First-principles data

Within DFT (PBEsol), a (10-10) film of Ta2GaC (about 8 Å thick (on the ordered crystal's own axes), with Mg for the outermost Ga) is found to have a work function of 4.03 eV.